Simulation summary

At the r2SCAN meta-GGA level, the (101) Co₄PdAl₅ surface in P4/mmm, No. 123 (film 5.5 angstroms in thickness) shows a ⟨dNN⟩ of 2.451 Å, a geometric slab thickness excluding atomic radii of 5.330 Å and a shortest interatomic distance d_min of 2.395 Å. According to HSE06 hybrid DFT, the (100) Pb₇S₃Se₄ surface in C2/m, No. 12 (film 8.6 angstroms in thickness) has a ⟨dNN⟩ of 2.798 Å, a geometric slab thickness excluding atomic radii of 7.116 Å and a shortest interatomic distance d_min of 2.754 Å. At the r2SCAN meta-GGA level, the (100) surface of VW3N4 in Imm2 (7.1 Å film) shows a ⟨dNN⟩ of 2.077 Å, a geometric slab thickness excluding atomic radii of 5.499 Å and a shortest interatomic distance d_min of 2.018 Å. At the r2SCAN meta-GGA level, the (100) MgLa₂ surface in Cmcm, No. 63 (film 3.8 angstroms in thickness) shows a ⟨dNN⟩ of 3.385 Å, a geometric slab thickness excluding atomic radii of 1.933 Å and a shortest interatomic distance d_min of 3.367 Å. According to DFT (PBEsol), a slab model of the (101) surface of Mg₄GaSn (slab thickness ca. 11 Å, Miller indices {111} in the underlying cubic lattice, Al substitution at the outermost Mg positions) has a ⟨dNN⟩ of 2.722 Å, a thickness t measured between outermost atomic centres of 8.765 Å and a nearest-neighbour separation between a substitutional atom and the host film of 2.608 Å. According to HSE06 hybrid DFT, the (110) Fr₂KYBr₆ surface in Fm-3m, No. 225 (film 16.5 angstroms in thickness) has a ⟨dNN⟩ of 3.034 Å, a geometric slab thickness excluding atomic radii of 15.85 Å and a shortest interatomic distance d_min of 2.716 Å. At the r2SCAN meta-GGA level, the (11-20) surface of CoOsF6 in R-3 (5.2 Å film) shows a ⟨dNN⟩ of 1.873 Å, a geometric slab thickness excluding atomic radii of 5.142 Å and a shortest interatomic distance d_min of 1.806 Å. At the r2SCAN meta-GGA level, the (001) Au₈AgIn₂ surface in Immm, No. 71 (film 17.7 angstroms in thickness) shows a ⟨dNN⟩ of 2.818 Å, a geometric slab thickness excluding atomic radii of 15.98 Å and a shortest interatomic distance d_min of 2.779 Å. According to r2SCAN meta-GGA, the (101) SrCa₂Au₃ surface in P4/mmm, No. 123 (film 13.8 angstroms in thickness) has a ⟨dNN⟩ of 3.055 Å, a geometric slab thickness excluding atomic radii of 12.52 Å and a shortest interatomic distance d_min of 2.976 Å. At the r2SCAN meta-GGA level, the (110) surface of Zr2TiCu in P4/mmm (4.3 Å film) shows a ⟨dNN⟩ of 2.637 Å, a geometric slab thickness excluding atomic radii of 2.221 Å and a shortest interatomic distance d_min of 2.612 Å. According to r2SCAN meta-GGA, the (101) ZrNb₂N surface in P4/nmm, No. 129 (film 9.4 angstroms in thickness) has a ⟨dNN⟩ of 2.292 Å, a geometric slab thickness excluding atomic radii of 8.130 Å and a shortest interatomic distance d_min of 2.041 Å. According to r2SCAN meta-GGA, the (110) LiZrRhPb surface in F-43m, No. 216 (film 6.9 angstroms in thickness) has a ⟨dNN⟩ of 2.691 Å, a geometric slab thickness excluding atomic radii of 7.318 Å and a shortest interatomic distance d_min of 2.663 Å. According to r2SCAN meta-GGA, the (11-20) KTlAu₂Te₂ surface in P-3m1, No. 164 (film 4.7 angstroms in thickness) has a ⟨dNN⟩ of 2.842 Å, a geometric slab thickness excluding atomic radii of 3.252 Å and a shortest interatomic distance d_min of 2.608 Å. At the r2SCAN meta-GGA level, the (100) surface of Ba2CuO3 in Immm (3.8 Å film) shows a ⟨dNN⟩ of 2.125 Å, a geometric slab thickness excluding atomic radii of 2.692 Å and a shortest interatomic distance d_min of 1.919 Å. According to DFT (PBEsol), a (100) film of IrO2 (about 9 Å thick, with Se for the outermost O) has a ⟨dNN⟩ of 2.017 Å, a thickness t measured between outermost atomic centres of 9.761 Å and a nearest-neighbour separation between a substitutional atom and the host film of 2.295 Å. At the r2SCAN meta-GGA level, the (11-20) Nb₂AuC surface in R3m, No. 160 (film 6.2 angstroms in thickness) shows a ⟨dNN⟩ of 2.226 Å, a geometric slab thickness excluding atomic radii of 4.631 Å and a shortest interatomic distance d_min of 2.039 Å.